Computed values

Compound	Space group	System	Functional	Remark	Hole mass (harmonic mean over directions) [m_e]	experimental value
rutile TiO<sub>2</sub>	P4<sub>2</sub>/mnm	at 6 GPa	TASK	-	2.412	TiO2 (anatase, I41/amd) at ambient pressure: hole mass = 0.8 m_e
YAlO3	R3	-	DFT (PBE)	doubtful	1.226	-